Simulation summary

compound  symmetry  functional  result
C$_6$H$_{12}$N$_2$S$_2$  P2$_1$/c  r2SCAN+rVV10  average C Bader charge 0.19 e; average H Bader charge 0.11 e; average N Bader charge -1.12 e; average S Bader charge -0.12 e
La3Au2Zn3  Cmcm  DFT-r2SCAN  average La Bader charge 1.42 e; average Au Bader charge -1.39 e; average Zn Bader charge -0.49 e
PdSnS$_4$  P2/m  r2SCAN+rVV10  average Pd Bader charge 0.60 e; average Sn Bader charge 1.67 e; average S Bader charge -0.57 e
La$_6$Mg$_{23}$As  Fm$\bar{3}$m  DFT-r2SCAN  average La Bader charge 1.13 e; average Mg Bader charge -0.22 e; average As Bader charge -1.82 e
BaMg$_2$PdAl  P4/mmm  DFT-r2SCAN  average Ba Bader charge 0.94 e; average Mg Bader charge 1.22 e; average Pd Bader charge -4.09 e; average Al Bader charge 0.71 e
Rb$_2$PaI$_2$Cl$_4$  I4/mmm  r2SCAN+rVV10  average Rb Bader charge 0.88 e; average Pa Bader charge 2.34 e; average I Bader charge -0.63 e; average Cl Bader charge -0.71 e
Hf$_4$IrAg  P4/mmm  DFT-r2SCAN  average Hf Bader charge 0.76 e; average Ir Bader charge -1.91 e; average Ag Bader charge -1.15 e
Sr$_4$Fe$_4$O$_{11}$  Pnnm  r2SCAN+U  average Sr Bader charge 1.62 e; average Fe Bader charge 1.87 e; average O Bader charge -1.27 e
K$_2$HgZn$_2$H$_6$  P$\bar{1}$  DFT-r2SCAN  average K Bader charge 0.84 e; average Hg Bader charge -0.05 e; average Zn Bader charge 0.67 e; average H Bader charge -0.49 e
IrCuIn$_4$  I4/mcm  DFT-r2SCAN  average Ir Bader charge -1.31 e; average Cu Bader charge -0.06 e; average In Bader charge 0.34 e
ScMoAl  Amm2  DFT-r2SCAN  average Sc Bader charge 1.47 e; average Mo Bader charge -1.51 e; average Al Bader charge 0.04 e
V$_4$Ga$_3$Al$_2$  C2/m  DFT-r2SCAN  average V Bader charge 0.44 e; average Ga Bader charge -0.80 e; average Al Bader charge 0.32 e
Rb$_2$AuTaS$_4$  Fddd  r2SCAN+rVV10  average Rb Bader charge 0.85 e; average Au Bader charge -0.03 e; average Ta Bader charge 2.00 e; average S Bader charge -0.92 e
Y2O2Se  I4/mmm  DFT-r2SCAN  average Y Bader charge 2.15 e; average O Bader charge -1.42 e; average Se Bader charge -1.46 e
Sc$_3$Ni$_4$Si$_4$  Immm  DFT-r2SCAN  average Sc Bader charge 1.57 e; average Ni Bader charge -0.59 e; average Si Bader charge -0.59 e
nickel aluminate  Cm  r2SCAN+U  average Ni Bader charge 1.31 e; average Al Bader charge 2.58 e; average O Bader charge -1.62 e
Hf4Cr4Si7  I4/mmm  DFT-r2SCAN  average Hf Bader charge 1.45 e; average Cr Bader charge 0.38 e; average Si Bader charge -1.05 e
Bi2SbS4Br  C2/m  r2SCAN+rVV10  average Bi Bader charge 1.39 e; average Sb Bader charge 1.30 e; average S Bader charge -0.87 e; average Br Bader charge -0.62 e
LaSc$_4$Au$_5$  P4/mmm  DFT-r2SCAN  average La Bader charge 1.30 e; average Sc Bader charge 1.66 e; average Au Bader charge -1.59 e
Sr2La4As3O2  I4/mmm  r2SCAN+rVV10  average Sr Bader charge 1.45 e; average La Bader charge 1.45 e; average As Bader charge -1.95 e; average O Bader charge -1.44 e
Pt$_2$Ga  Pnma  DFT-r2SCAN  average Pt Bader charge -0.48 e; average Ga Bader charge 0.95 e
Bi$_5$Sb$_3$  Cm  r2SCAN+rVV10  average Bi Bader charge 0.14 e; average Sb Bader charge -0.23 e
Sr$_2$LaIrO$_6$  R$\bar{3}$  DFT-r2SCAN  average Sr Bader charge 1.62 e; average La Bader charge 2.07 e; average Ir Bader charge 2.06 e; average O Bader charge -1.23 e
AgCuMnCl$_6$  C2/c  r2SCAN+U  average Ag Bader charge 0.75 e; average Cu Bader charge 1.02 e; average Mn Bader charge 1.57 e; average Cl Bader charge -0.56 e
CsNa$_2$Sb  Pmmn  r2SCAN+rVV10  average Cs Bader charge 0.64 e; average Na Bader charge 0.76 e; average Sb Bader charge -2.16 e
RbAgHgCl$_4$  P2$_1$/m  r2SCAN+rVV10  average Rb Bader charge 0.88 e; average Ag Bader charge 0.59 e; average Hg Bader charge 0.86 e; average Cl Bader charge -0.58 e
Tl7SbSe6  R3  r2SCAN+rVV10  average Tl Bader charge 0.52 e; average Sb Bader charge 0.94 e; average Se Bader charge -0.76 e
CaNi$_4$Zn  F$\bar{4}$3m  DFT-r2SCAN  average Ca Bader charge 1.27 e; average Ni Bader charge -0.36 e; average Zn Bader charge 0.17 e
MgHfIrZn  F-43m  DFT-r2SCAN  average Mg Bader charge 1.60 e; average Hf Bader charge 1.58 e; average Ir Bader charge -2.57 e; average Zn Bader charge -0.61 e
C$_{13}$H$_4$BF$_{10}$NO$_2$S  P$\bar{1}$  r2SCAN+rVV10  average F Bader charge -0.67 e
Sc$_2$AgZn$_3$  Fmmm  DFT-r2SCAN  average Sc Bader charge 1.53 e; average Ag Bader charge -1.13 e; average Zn Bader charge -0.65 e
Ca3Fe2Si3O12  Ia-3d  r2SCAN+U  average Ca Bader charge 1.61 e; average Fe Bader charge 2.00 e; average Si Bader charge 3.30 e; average O Bader charge -1.56 e